Calculated properties

## NaBC$_{2}$O$_{6}$ [I$\bar{4}$2d, No. 122]
r2SCAN results
volume: 11 Å³ per atom